{"compound": "Ru3Ag2Cu2", "space_group": "I4mm", "method": "TPSS", "density of states within about 0.2 eV of the Fermi level [states/eV per atom]": 0.989}
{"compound": "SrNi2O3", "space_group": "Cmmm, #65", "method": "BEEF-vdW", "density of states within about 0.2 eV of the Fermi level [states/eV per atom]": 0.676, "spin polarisation near the Fermi level [%]": -44.62, "largest spin moment on one atom [μB]": 0.359}
{"compound": "ordered Ge2.5Si2.5C2", "space_group": "R3m, #160", "method": "MACE-MPA-0 (machine-learned potential)", "formation energy [eV per atom]": 0.40}
{"compound": "AuZn5", "space_group": "Cmmm, #65", "method": "r²SCAN", "remark": "doubtful: two programs disagree under PBEsol", "refractive index at 193 nm": 0.658}
{"compound": "XeC2O4F2", "space_group": "C2/m, #12", "method": "v2-sregTM", "remark": "doubtful", "hole mass (harmonic mean over directions) [m_e]": 5.488}
{"compound": "6R-TaSe2", "space_group": "R3m", "system": "-1% uniaxial strain along [11-20]", "method": "rev-vdW-DF2", "density of states within about 0.2 eV of the Fermi level [states/eV per atom]": 0.624}
{"compound": "C14H18Ag2Cl4N2", "space_group": "C2/m, #12", "method": "rVV10", "formation energy [eV per atom]": -0.21}
{"compound": "Pb2Hf2ZrO8", "space_group": "C2/m, #12", "system": "under an applied pressure of 5 GPa", "method": "HSE06+BSE", "reflectance at 589 nm [%]": 16.31, "refractive index at 589 nm": 2.355}